DFT results

compound  symmetry  system  functional  remark  result
GaReSi (110) surface  P4/nmm  6.7 Å thick film  WC  -  WF 4.36 eV
rhombohedral perovskite AlLaO3  -  hydrogen-on-oxygen substitution, 1/24 substitution  SCAN+rVV10  doubtful: it includes the strain energy of another functional's geometry  substitution energy E_sub 6.95 eV
Sn4Pd5Ag3Zr4  P-43m  -  HSE06  -  calculated band-gap energy 0.00 eV
InAgMg2Te4  I-42m  cadmium-on-indium substitution, 1/5 substitution  r2SCAN  -  cell length a 6.505 Å; c lattice constant 12.81 Å; avg. dopant–NN distance (4 neighbors) 2.827 Å; volume change per atom -0.154 %
LaY2Fe2Ni7  C2  -  r2SCAN  -  DOS within ~0.4 eV of EF 0.719 states/eV per atom; degree of spin polarisation around EF -40.05 %; max. atomic spin moment ms 2.838 Bohr magnetons; LaY2Ni9–LaY2Fe9 mixing energy (R-3m endmembers as reference) -3.184 meV/atom
Mo3V (110) surface  Fm-3m  6.5 Å thick film  HISS  -  WF 4.78 eV
V3CaO8  C2/m  -  PBEsol  -  calculated band-gap energy 0.00 eV
Sn5Ge3Si4  Pm  gallium-on-silicon substitution (next to 2 Ge and 2 Si), 1/8 substitution  HSE06  -  substitution energy E_sub -0.18 eV
AlN  F-43m  Sb substituting for Al, 1 in 27  TM  doubtful: it includes the strain energy of another functional's geometry  substitution energy E_sub 7.06 eV
ZnSc3O  Pm-3m  neutral scandium-on-zinc antisite, 40 atoms/cell  r2SCAN  -  DOS within ~0.4 eV of EF 0.566 states/eV per atom
PbBa2 (001) surface  Pnma  5.3 Å thick film  PBEsol  -  specific surface energy 0.51 J/m²
PtAuAg2  P-6m2  (11-20) surface, 5.6 Å film  r2SCAN  -  average distance from each atom to its closest neighbor 2.710 Å; distance between the top and bottom atomic planes of the slab 4.288 Å; shortest nearest-neighbor distance 2.586 Å
AgCa5 (110) surface  P4/mmm  10.6 Å thick film  HISS  doubtful: it includes the strain energy of another functional's geometry  specific surface energy 0.49 J/m²
Fe6MgP4  P-6m2  -  HSE06  doubtful: the average over energy may be far from the value at the Fermi level itself, and can even change the other way  DOS within ~0.4 eV of EF 0.317 states/eV per atom
Sn3Pd2RhY3  P-62m  -  r2SCAN  -  DOS within ~0.2 eV of EF 0.418 states/eV per atom
TaLaBa2O6  R-3  strontium-on-tantalum substitution, 1/4 substitution  DD-RSH-CAM  doubtful  calculated maximum bandgap in the neighbourhood of the Fermi energy 3.008 eV; calculated HOMO-LUMO gap 3.008 eV
Y4In3GaAl8  I4/mmm  -  PBEsol  -  K0 74 GPa
Ti8PdSi2Sb4  C2  neutral Pd-on-Si antisite, 30-atom cell  r2SCAN  -  mean outward displacement of first-shell atoms from the defect site 0.059 Å; maximum atomic displacement in the host lattice 0.093 Å
Ni2Pd2PtFe5  P4mm  -  MACE-MPA-0 (machine-learned potential)  -  ΔEf -0.06 eV/atom
PbAt2  R-3m  -  LDA  -  effective mass of electrons 0.19 m0
Sc4Pt3Ag  R-3m  W substituting for Sc (8-fold site), 1 in 16  SCAN+rVV10  doubtful: it includes the strain energy of another functional's geometry  substitution energy E_sub 3.63 eV
Ir3Se2Te4 (100) surface  C2/m  9.7 Å thick film  HSE06  -  DOS within ~0.2 eV of EF 0.384 states/eV per atom
Cs2I3BrF2  I4mm  -  r2SCAN  -  reciprocal of the direction-averaged inverse hole effective mass 1.488 m0; CsI2F–CsBr2F mixing energy (P4/mmm endmembers as reference) -24.39 meV/atom
CuC2NH2Br  P-1  ultrathin sheet, N = 2 layers  rVV10  -  E_vac − E_VBM 4.71 eV
Pb3ZnLa5  P63/mcm  -  r2SCAN  -  DOS within ~0.4 eV of EF 1.025 states/eV per atom
IrYSi (010) surface  Pnma  6.3 Å thick film  PBEsol  -  WF 3.97 eV
AlPdZr2  -  thin (110)-oriented layer, thickness of about 11 Å, with substitution of the outermost Al by Ga  PBEsol  -  average distance from each atom to its closest neighbor 2.835 Å; separation of the outermost nuclei along the surface normal 8.514 Å; separation between a replacement atom and the closest atom in the rest of the thin film 2.876 Å
SnNi2Hf2 (101) surface  P42/mnm  9.7 Å thick film  PBEsol  -  specific surface energy 1.89 J/m²
Zr2PtS6  C2/m  -  HSE12  -  calculated band-gap energy 2.26 eV
wolframite-type TaScO4  -  nickel-on-tantalum substitution, 1/4 substitution  r2SCAN  -  net spin magnetization integrated over the cell 1 Bohr magnetons; max. atomic spin moment ms 0.354 Bohr magnetons
BiMg2O4  I41/amd  neutral vacant oxygen site, 28-atom host supercell, chemical potentials taken from the elemental phases  HSE06  doubtful: it includes the strain energy of another functional's geometry  formation energy 0.55 eV
CdS (110) surface  P42/mnm  7.5 Å thick film  LDA  doubtful: it includes the strain energy of another functional's geometry  specific surface energy 1.23 J/m²